Computed values

- ScZrPSe in R3m: DFT-r2SCAN average imaginary part of the interband relative permittivity (800–2500 nm) 33
- LaMoN3 in P4mm: DFT-r2SCAN average imaginary part of the interband relative permittivity (800–2500 nm) 4.7
- TiTaAlC in P6̄m2: DFT-r2SCAN average imaginary part of the interband relative permittivity (800–2500 nm) 30
- InZrS₂ in P3m1: r²SCAN+rVV10 average imaginary part of the interband relative permittivity (800–2500 nm) 12